First-principles data

Q: What does r2SCAN give for the HfTiN$_{2}$ (010) surface [C2/m] (thickness t = 6.1 Å) (remark: doubtful: it includes the strain energy of another functional's geometry)?
A: The surface energy is 3.03 J/m2.

Q: What does LAK give for a freestanding sheet of aluminium monoselenide (AlSe)?
A: The electron affinity is 3.53 eV.

Q: What does r2SCAN give for YSc7In4N12 [I4mm]?
A: The energy of mixing from Sc2InN3 and Y2InN3 in the P4/mmm structure is 15.49 meV/atom.

Q: What does PBEsol give for InAlN$_{2}$ [I$\bar{4}$2d]?
A: The volume is 12.7 Å³/atom.

Task: estimate the PET-MAD-S 1.6 (machine-learned potential) result for the TiW (001) surface [P2$_{1}$/m] (thickness t = 20.5 Å).
Answer: surface energy 2.71 J/m2

Task: estimate the PBEsol result for the FeB-type zirconium monosilicide (001) surface (thickness t = 10.6 Å).
Answer: density of states within about 0.2 eV of the Fermi level 0.692 states/eV per atom

Task: estimate the PW91 result for the (010) facet of tantalum(V) oxide (Ta$_{2}$O$_{5}$) [Cmmm] (thickness t = 19.5 Å).
Answer: ionization energy 5.65 eV

Q: What does PBEsol give for Al$_{6}$PAs$_{5}$ [Pm]?
A: The mean electron mass is 0.30 m_e.

Task: estimate the LDA result for the EuAl$_{4}$ (100) surface [I4/mmm] (thickness t = 4.3 Å) (remark: doubtful: it includes the strain energy of another functional's geometry).
Answer: surface energy 1.15 J/m2

Q: What does rev-vdW-DF2 give for the marcasite-type ruthenium ditelluride (100) surface [Pnnm] (thickness t = 8.0 Å) (remark: doubtful: it includes the strain energy of another functional's geometry)?
A: The surface energy is 1.58 J/m2.

Task: estimate the PBE result for the Mg$_{2}$Cd$_{2}$Se$_{3}$Te (11$\bar{2}$0) surface [P3m1] (thickness t = 4.4 Å).
Answer: mean distance to the nearest neighbour 2.581 Å, distance between the film's outermost nuclei 3.003 Å and shortest distance between two atoms 2.520 Å

Task: estimate the optB88-vdW result for a freestanding sheet of Re$_{3}$Se$_{4}$Cl [P$\bar{1}$] (2-layer).
Answer: ionization energy 6.40 eV

Q: What does PET-OMat-S+D3(BJ) (machine-learned potential) give for KNa$_{2}$Nb$_{3}$S$_{9}$ [P3m1] (remark: doubtful: the cell and its end members may not have kept one structure)?
A: The energy of mixing from KNbS3 and NaNbS3 in the R3m structure is 0.536 meV/atom.

Task: estimate the LDA result for a neutral Cd vacancy (site 2 of 2) in MgCd2Zn3O6 [P3m1] (36-atom cell).
Answer: mean outward shift of the defect site's first shell of neighbours 0.005 Å and largest shift of a host atom 0.207 Å

Q: What does r2SCAN give for a freestanding sheet of Hf$_{2}$ZrSe$_{6}$?
A: The calculated band gap is 0.76 eV.

Q: What does LDA give for Sc$_{2}$TaNbO$_{8}$ [P1]?
A: The energy of formation is -3.63 eV/atom.